Computed values

crystal; symmetry; case; method; remark; result
ScHfMo4; F-43m; neutral antisite Hf on the Sc sublattice, 24-atom simulation cell, with respect to the elemental phases; PET-MAD-S 1.6 (machine-learned potential); -; formation energy -0.23 eV
Hf5SnSb2; C2/c; In substitutional on Sn, on 1 of 4 sublattice sites; PBEsol; -; substitution energy 0.30 eV
Fr3Cu3As2; R-3m; neutral As vacancy, 32-atom cell; r2SCAN; -; "net spin moment of the cell 1 μB; largest spin moment on one atom 0.052 μB"
Ni4Zn3Ge; Fmmm; -; PET-OMat-S (machine-learned potential); -; volume 12.1 Å³ per atom
Sc5RuPd4; P4/mmm; -; r2SCAN+D3(BJ); -; density of states within about 0.4 eV of the Fermi level 0.528 states/eV per atom
RuPtAl4; R-3m; -; PBEsol; -; density of states within about 0.2 eV of the Fermi level 0.476 states/eV per atom
Sb4P3Se; Pm; -; LDA; -; calculated band gap 0.00 eV
RuPt4NiGe4; Amm2; neutral missing Ge atom (next to 1 Ni and 6 Pt), 30-atom simulation cell, with respect to the elemental phases; PBEsol; -; formation energy 2.45 eV
2Ha-TaSe2; -; Sb substitutional on Ta, on 1 of 8 sublattice sites; r2SCAN; doubtful: it includes the strain energy of another functional's geometry; substitution energy 3.54 eV
RuPtO4; I41md; neutral missing Ru atom, 24-atom simulation cell, with respect to the elemental phases; r2SCAN; -; formation energy 5.18 eV
CuGaOS (001) surface; P21/c; slab thickness = 14.7 Å; rev-vdW-DF2; -; electron affinity 4.48 eV
MoPt6Ni5; -; (001)-cut slab, ~11 Å thick ({110} of the parent tetragonal lattice), outermost Ni replaced by Pd; PBEsol; -; work function 5.26 eV
MgLaPdAg; R3m; -; r2SCAN+rVV10; -; calculated band gap 0.00 eV
Hf2TaPt9; P4/mmm; neutral missing Pt atom (site 2 of 4), 24-atom simulation cell, with respect to the elemental phases; vdW-DF; doubtful: it includes the strain energy of another functional's geometry; formation energy 1.37 eV
BaMgO2; P4/nmm; -; HSE06; -; calculated smallest direct gap 4.334 eV
CsIO3; R3m; Si substitutional on I, 25% Si-doped, under -1.6% (0001) epitaxial strain; TPSS; -; "net spin moment of the cell 1 μB; largest spin moment on one atom 0.132 μB"
Rb2LiMnH6; P-3m1; -; PBEsol; -; formation energy -0.22 eV per atom
SrPtGa3; I4mm; -; r2SCAN+SOC; -; density of states within about 0.4 eV of the Fermi level 0.399 states/eV per atom
Ir3RhAl4 (100) surface; I4/mmm; slab thickness = 6.3 Å; r2SCAN+SOC; -; density of states within about 0.2 eV of the Fermi level 0.450 states/eV per atom
BaAg2Al; R-3m; -; r2SCAN+D3(BJ); -; "density of states within about 0.2 eV of the Fermi level 0.512 states/eV per atom; mean Fermi velocity 6.104 10⁵ m/s"
Ga8SiGe3O4; C2; -; r2SCAN; -; "mean distance from Si to its 4 nearest neighbours 2.373 Å; mean distance from Ge to its 4 nearest neighbours 2.401 Å"
Hf2Mn3Ga; P63/mmc; Pb substitutional on Ga, on 1 of 6 sublattice sites; PBEsol; -; density of states within about 0.4 eV of the Fermi level 1.051 states/eV per atom
BaMgS2O8; R-3; neutral missing Ba atom, 48-atom supercell; r2SCAN; -; "net spin moment of the cell 2 μB; largest spin moment on one atom 0.109 μB"
Mn13Si3; Pm-3m; neutral missing Mn atom (site 1 of 4), 32-atom supercell, Si-rich conditions; PET-OMat-S (machine-learned potential); -; formation energy 1.21 eV